Calculated properties

* amorphous-phase InGaZnO4, In atom (bonded to 5 O; 2.11 Å from the defect) at an O vacancy (charge +2; the missing O was bonded to 2 In and 1 Zn; nearest metals In at 2.0 Å, In at 2.1 Å, Zn at 2.8 Å, Zn at 3.5 Å and Ga at 3.6 Å): LAK on r²SCAN geometries (remark: such values missed their lab check, which had only other elements; a learned potential made the glass; includes a lasting rearrangement of the glass) ¹¹⁵In NQCC (C_Q) 264 MHz